First-principles data

orthorhombic PtSnTe (Pca21), (100) slab, 13.0 Å thin film / BEEF-vdW / E_vac − EF: 4.79 eV